We ran hybrid DFT (HSE06) on LiNbO3-type ZnSnO<sub>3</sub> (remark: doubtful) and found that its m<sub>h</sub>* (harmonic average over directions) is 2.406 m_e.
When C<sub>30</sub>H<sub>20</sub> (P-1) (pressurized to 1 GPa) is calculated with r2SCAN+D4 (remark: doubtful: the cell isn't fully relaxed), the m<sub>h</sub>* (harmonic average over directions) is 6.433 m_e.
We ran rev-vdW-DF2 on GeIBr (C2/m) and found that its m<sub>h</sub>* (harmonic average over directions) is 0.699 m_e.
When SrO<sub>6</sub>Br<sub>2</sub> (C2/c) is calculated with DFT (r2SCAN), the m<sub>h</sub>* (harmonic average over directions) is 2.350 m_e, the G<sub>VRH</sub> is 18.95 GPa, the isotropic Young's modulus in the Voigt–Reuss–Hill (VRH) scheme is 47.24 GPa, the ν (Hill average) is 0.246 and the longitudinal wave velocity of the polycrystalline aggregate is 3.820 km/s.
When MgV<sub>2</sub>O<sub>5</sub> (Cmcm) is calculated with DFT (PBEsol) (remark: doubtful), the m<sub>h</sub>* (harmonic average over directions) is 4.774 m_e.
When CS14 (R-3m) is calculated with r2SCAN+D4, the m<sub>h</sub>* (harmonic average over directions) is 2.590 m_e.
We ran DFT (r2SCAN) on NaLaTi<sub>2</sub>O<sub>6</sub> (P4/mmm) (same cell size and shape as NaLaSn<sub>2</sub>O<sub>6</sub>) (remark: doubtful) and found that its m<sub>h</sub>* (harmonic average over directions) is 1.544 m_e.
When AuTlI<sub>4</sub> (C2/m) is calculated with r2SCAN+rVV10, the m<sub>h</sub>* (harmonic average over directions) is 1.453 m_e.